Calculated properties

optB88-vdW//rev-vdW-DF2 predicts that surface dissociation of adsorbed B2 to 2 adsorbed B atoms on the aluminum-terminated (110) facet of Al<sub>3</sub>Ta (remark: not checked against measurements) has a reaction energy (each species adsorbed separately) of 1.65 eV.